Within PBEsol, Nb3TaMo4 [P4/mmm] is found to have a DOS within ~0.2 eV of EF of 0.573 states/eV per atom, a GH of 88.03 GPa, a Young's modulus (Voigt–Reuss–Hill average) of 234.9 GPa, an elastic tensor component C11 of 412.9 GPa, an elastic tensor component C12 of 147.6 GPa and an elastic tensor component C13 of 147.8 GPa. Within optPBE-vdW, Y2PtAg [Fm-3m, No. 225] is found to have a DOS within ~0.2 eV of EF of 0.685 states/eV per atom, an average electron speed at the Fermi level of 5.161 10⁵ m/s, a GH of 31.53 GPa, a Young's modulus (Voigt–Reuss–Hill average) of 84.70 GPa, an elastic tensor component C11 of 129.6 GPa and an elastic tensor component C12 of 70.04 GPa.